Calculated properties

Rb2SnCd2Te4 (C2/m, #12) by DSH => calculated E_g 1.86 eV